Simulation summary

We ran harmonic transition-state theory on rev-vdW-DF2 on the reaction Ni(iPr-amd)2* → Ni(iPr-amd)* + iPr-amd* on Al-terminated NiAl(100) (iPr-amd: N,N'-diisopropylacetamidinate) (remark: this method missed its lab check on barriers; the path may rise further; only an estimate, as no saddle converged) and found that its log10 of the reverse rate constant in s⁻¹ at 300 °C, per site at unit coverages is -40.5 and its log₁₀ of the surface reaction probability per collision from the gas phase at 300 °C is -0.8.
When HCOOH(a) → HCOO(a) + H(a) on Ru(0001) precovered with 1.3 hexafluoroacetylacetonato ligands/nm² (1.59 nm² cell, hfac: hexafluoroacetylacetonate) is calculated with harmonic transition-state theory on r²SCAN+rVV10//rev-vdW-DF2 (remark: the same calculation in rev-vdW-DF2 missed its lab check on clean surfaces' barriers), the log10 of the reverse rate constant in s⁻¹ at 300 °C, per site at unit coverages is 0.0.
When the reaction Rh(CH2CHCH2)3* + H* → Rh(CH2CHCH2)2* + CH3CHCH2* on Rh(100) is calculated with harmonic transition-state theory on RPBE//rev-vdW-DF2 (remark: the saddle is only one stage's, and another may be higher; the barrier may be far too high, as the path may not begin at the reactant's lowest pose; the path may not begin at the reactant's pose; DFT didn't follow the whole path; the saddle is mainly another motion than the bond's breaking), the log10 of the reverse rate constant in s⁻¹ at 300 °C, per site at unit coverages is -1.9.
When H2O* dissociation to OH* + H* on Cl/Mo(110) with 8.9 Cl atoms/nm² (A = 1.12 nm²) is calculated with harmonic transition-state theory on RPBE//rev-vdW-DF2 (remark: the layer rearranges into a higher form than its reference, and a lower one may exist; the barrier may be too high, as the path starts above the reactants' lowest state), the log10 of the reverse rate constant in s⁻¹ at 300 °C, per site at unit coverages is -0.2.